Task: estimate the harmonic transition-state theory on RPBE//rev-vdW-DF2 result for the reaction HCOOH* → CHOH* + O* on Ru(0001) precovered with 2.9 CH2CHCH2 per nm² (1.02 nm² cell) (remark: an adsorbed state may be short-lived).
Answer: log10 of the reverse rate constant in s⁻¹ at 300 °C, per site at unit coverages 4.7